Computed values

We ran PET-OMat-S (machine-learned potential) on NbZrCGe in P-3m1 and found that its elastic constant C44 is 136.9 GPa, its Poisson's ratio (Hill average) is 0.233, its longitudinal speed of sound in a polycrystal is 6.605 km/s, its transverse speed of sound in a polycrystal is 3.896 km/s and its elastic Debye temperature is 515.2 K.

When Y3ScIn4 in P4/mmm is calculated with MACE-MPA-0 (machine-learned potential), the elastic constant C44 is 37.14 GPa and the Poisson's ratio (Hill average) is 0.366.

When Cu<sub>3</sub>PdPt<sub>2</sub> in P4/mmm is calculated with MACE-MPA-0 (machine-learned potential), the elastic constant C44 is 96.44 GPa, the Poisson's ratio (Hill average) is 0.346, the longitudinal speed of sound in a polycrystal is 4.086 km/s, the transverse speed of sound in a polycrystal is 1.981 km/s and the elastic Debye temperature is 276.1 K.

We ran SevenNet-l3i5 (machine-learned potential) on RuIr5Ga4 in P4/mmm and found that its elastic constant C44 is 48.17 GPa, its Poisson's ratio (Hill average) is 0.407, its longitudinal speed of sound in a polycrystal is 4.572 km/s, its transverse speed of sound in a polycrystal is 1.814 km/s and its elastic Debye temperature is 251.1 K.

We ran MACE-MPA-0 (machine-learned potential) on In2Al2AsSb3 in P3m1 and found that its elastic constant C44 is 19.00 GPa, its Poisson's ratio (Hill average) is 0.302, its Vickers hardness (empirical estimate) is 3.244 GPa, its longitudinal speed of sound in a polycrystal is 3.970 km/s, its transverse speed of sound in a polycrystal is 2.116 km/s and its elastic Debye temperature is 223.3 K.

We ran SevenNet-0+D3(BJ) (machine-learned potential) on ordered Zn<sub>0.5</sub>Cd<sub>0.25</sub>Hg<sub>0.25</sub>Te in I-42m and found that its elastic constant C44 is 16.15 GPa, its highest zone-centre vibration of the computed cell is 168.0 cm⁻¹, its Poisson's ratio (Hill average) is 0.388, its longitudinal speed of sound in a polycrystal is 3.088 km/s, its transverse speed of sound in a polycrystal is 1.321 km/s and its elastic Debye temperature is 141.0 K.

We ran MACE-MPA-0 (machine-learned potential) on Co<sub>3</sub>RhRu<sub>2</sub> in P3m1 and found that its elastic constant C44 is 95.71 GPa, its Poisson's ratio (Hill average) is 0.280, its longitudinal speed of sound in a polycrystal is 6.233 km/s, its transverse speed of sound in a polycrystal is 3.448 km/s and its elastic Debye temperature is 489.8 K.

We ran MACE-MPA-0 (machine-learned potential) on Ga<sub>2</sub>ZnMgBa in I-4m2 and found that its elastic constant C44 is 31.54 GPa and its Poisson's ratio (Hill average) is 0.247.

When AuRbCsCl in R3m is calculated with PET-OMAD-S (machine-learned potential), the elastic constant C44 is 9.32 GPa, the Poisson's ratio (Hill average) is 0.307, the longitudinal speed of sound in a polycrystal is 2.080 km/s, the transverse speed of sound in a polycrystal is 1.097 km/s and the elastic Debye temperature is 106.6 K.

When Cd4HgS3Se2 in R3m is calculated with Stillinger-Weber (force field), the elastic constant C44 is 30.73 GPa, the Poisson's ratio (Hill average) is 0.262, the longitudinal speed of sound in a polycrystal is 4.241 km/s, the transverse speed of sound in a polycrystal is 2.408 km/s and the elastic Debye temperature is 269.0 K.

We ran MACE-MPA-0 (machine-learned potential) on ordered Ba<sub>0.5</sub>Ca<sub>0.5</sub>AuAs in P-3m1 and found that its elastic constant C44 is 24.54 GPa, its Poisson's ratio (Hill average) is 0.262, its longitudinal speed of sound in a polycrystal is 3.341 km/s, its transverse speed of sound in a polycrystal is 1.897 km/s and its elastic Debye temperature is 213.7 K.

We ran SevenNet-0 (machine-learned potential) on Ba2AuO2Cl in R-3m and found that its elastic constant C44 is 6.50 GPa, its Poisson's ratio (Hill average) is 0.376, its longitudinal speed of sound in a polycrystal is 3.302 km/s, its transverse speed of sound in a polycrystal is 1.472 km/s and its elastic Debye temperature is 165.1 K.